Computed values

MS0 predicts that Ra2CaWO6 [Fm-3m] has a mean electron mass of 0.83 electron masses.
DFT-PBEsol predicts that a neutral vanadium-on-Mn antisite in VCrMnGe (vanadium chromium manganese germanide) [F-43m] (32-atom cell, from the pure elements) has a defect formation energy of 0.34 eV.
DFT-HSE06 gives the Tl_{In} defect (site 1 of 2) in Ti₂In₅ intermetallic [P4/mbm] (1 in 20) a density of states within about 0.4 eV of the Fermi level of 0.493 states/eV per atom.
SCAN+rVV10 predicts that a (0001) film of TaNb2Co9 (about 12 Å thick (on the ordered crystal's own axes)) has a work function of 5.00 eV.
DFT-r2SCAN predicts that the (10-11) face of Ca₄Se₃ (calcium selenide) [R-3m] (7.1 Å film) has a surface energy of 0.95 J/m².
BEEF-vdW gives LuSc3H4O4Se4 [Cm] a computed band gap of 1.52 eV.
optB86b-vdW predicts that an ultrathin sheet of Hf₂ZrSnS₈ (hafnium zirconium tin sulfide) [C2/m] (3 layers) has an electron affinity of 5.75 eV.
DFT-r2SCAN predicts that the Ti_{La} defect in T′-phase La₂CuO₄ (1 in 10) has a density of states within about 0.4 eV of the Fermi level of 0.094 states/eV per atom.
DFT-HSE06 gives the Cl_{O} defect (site 4 of 4) in LiInW₂O₈ (lithium indium tungsten oxide) [C2/c] (1 in 32) a lattice constant a of 9.705 Å, a lattice constant b of 11.71 Å, a lattice constant c of 5.017 Å, a mean distance from the doped site to its 3 nearest neighbours of 2.412 Å and a change in volume per atom of 2.258 %.
DFT-r2SCAN gives the Mg_{Ti} defect (6-fold site) in Ti₂Co intermetallic [Fd-3m] (1 in 16) a substitution energy of 1.24 eV.
DFT-HSE06 predicts that Sr₄SiGeO₈ [Pc] has a volume of 14.6 Å³ per atom.
DFT-r2SCAN predicts that Sn substituting for Sb in Al4As3Sb [I212121] (1 in 4) has a computed widest gap near the Fermi level of 1.093 eV and a computed gap between filled and empty levels of 0.000 eV.
r²SCAN+SOC predicts that MgYAg₆ intermetallic [C2/m] has a density of states within about 0.4 eV of the Fermi level of 0.367 states/eV per atom.
DFT (LDA) predicts that an ultrathin sheet of NbSe₂I₂ [C2/m] (2 layers) has an electron affinity of 4.30 eV.
GAM gives the Ca_{Zr} defect in c-Zr₃N₄ (1 in 12) (remark: doubtful) a substitution energy of 3.41 eV.
DFT-PBEsol gives the neutral V_{Sn} defect (site 1 of 3) in LaTa₆Sn₆ intermetallic [P6/mmm] (26-atom cell) a density of states within about 0.4 eV of the Fermi level of 0.578 states/eV per atom.
PBEsol+DMFT predicts that Cl substituting for Se in VSnS3Se [Ima2] (16.7% Cl) has a largest lasting moment of a d shell in the paramagnet of 1.312 μB and a largest instantaneous moment of a d shell of 2.078 μB.
DFT-HSE06 predicts that Ni3Cu3Sn2 [Pmmm] has a density of states within about 0.4 eV of the Fermi level of 0.348 states/eV per atom.
N12 predicts that HfNbNiSi₂ (hafnium niobium nickel silicide) [C2/m] (remark: doubtful: it includes the strain energy of another functional's geometry) has an energy of formation of -1.02 eV per atom.
optB86b-vdW+U+SOC gives LaCrCl₃F₃ [Fmm2] a net moment of 0.38 μB per atom.
DFT-PBEsol gives the Pd_{Ni} defect in Mg₂NiO₄ (magnesium nickel oxide) [Imma] (1 in 8) a substitution energy of 0.49 eV.
GFN1-xTB (tight binding) predicts that TaMo₃Se₈ (tantalum molybdenum selenide) [Pmm2] (remark: doubtful: it relaxed to a cell whose proportions differ from the given one's by over 8%) has a density of states within about 0.4 eV of the Fermi level of 0.404 states/eV per atom.
DFT-HSE06 predicts that the S_{O} defect in K₂H₆PbO₆ [R-3] (1 in 24) has a computed widest gap near the Fermi level of 2.819 eV and a computed gap between filled and empty levels of 2.819 eV.
DFT-r2SCAN gives the Li_{Mn} defect in MnFe₄Co₃ intermetallic [R-3m] (1 in 4) a density of states within about 0.4 eV of the Fermi level of 0.462 states/eV per atom, a spin polarisation near the Fermi level of -34.57 %, a net spin moment of the cell of 73.39 μB and a largest spin moment on one atom of 3.254 μB.